DFT results

Compound & System & Method & Remark & Cu 2p3/2 BE (vs. E$_F$, one-point calibration to experiment) [eV] & Cu 2p3/2 BE shift from the substrate signal [eV] \\
\hline
adsorbate-free Cu (110) facet & surface Cu atom (bonded to 7 Cu, and to N of the adsorbate; 0.1 Å above the adsorbate-free surface's top heavy atom; one of 3 alike) beside the adsorbed product of the step N2H4 → NHNH2* + H* (N2H4 dissociates at a bond to H), surface coverage 0.93 nm⁻² & RPBE ΔSCF on r2SCAN+rVV10 geometries & the product may have lower forms & 932.43 & -0.38 \\